DFT results

trigonal BaCaIrZn6 [P3m1]; OFR2 (remark: doubtful: it includes the strain energy of another functional's geometry); E_mix (ref. Ca2IrZn6 and Ba2IrZn6, both P-3m1) 41.56 meV per atom